First-principles data

Compound  Space group  Case  Theory  Remark  Result
zinc-blende carborundum  -  Ge-for-C substitution  DD-RSH-CAM  a charge may not be stable  highest thermodynamically stable charge state 2 e
Pb2ZrTiO6  R3m  interstitial As  DD-RSH-CAM  a lower state may be missing; a further charge may be stable; this method missed its lab check  highest thermodynamically stable charge state 5 e
anatase titania  -  La-for-Ti substitution  r²SCAN with HSE06 band edges  a further charge may be stable; this method missed its lab check  highest thermodynamically stable charge state 3 e; lowest stable net charge -1 e
cubic boron monophosphide  -  interstitial Cl atom  HSE06  a lower state may be missing; this method missed its lab check  highest thermodynamically stable charge state 1 e
boron nitride (BN)  F$\bar{4}$3m  F-for-N substitution  DD-RSH-CAM  a further charge may be stable  highest thermodynamically stable charge state 2 e; lowest stable net charge 0.00 e
t-zirconium oxide  -  B-for-Zr substitution  HSE06  a further charge may be stable; not checked against measurements  highest thermodynamically stable charge state 3 e; lowest stable net charge -1 e
zinc-blende GeSi  F$\bar{4}$3m  interstitial Mn atom  HSE06  a lower state may be missing; this method missed its lab check  highest thermodynamically stable charge state 2 e; lowest stable net charge 0.00 e
cubic yttrium(III) oxide  Ia$\bar{3}$  interstitial W atom  HSE06  a lower state may be missing; a further charge may be stable; this method missed its lab check  highest thermodynamically stable charge state 6 e; lowest stable net charge 0.00 e
tetragonal perovskite lead titanium oxide  -  W-for-Pb substitution  r²SCAN with HSE06 band edges  a further charge may be stable  highest thermodynamically stable charge state 4 e; lowest stable net charge 1 e
3R-molybdenum(IV) sulfide  R3m  interstitial Ni atom  DD-RSH-CAM  a lower state may be missing; a further charge may be stable; this method missed its lab check  highest thermodynamically stable charge state 2 e; lowest stable net charge 0.00 e
hexagonal lanthanum(III) oxide  P$\bar{3}$m1  interstitial W atom  DD-RSH-CAM  a lower state may be missing; a further charge may be stable; this method missed its lab check  highest thermodynamically stable charge state 6 e; lowest stable net charge 0.00 e
carbon (C)  Fd$\bar{3}$m  substitutional Ga  r²SCAN with HSE06 band edges  a further charge may be stable; this method missed its lab check  highest thermodynamically stable charge state 0.00 e; lowest stable net charge -1 e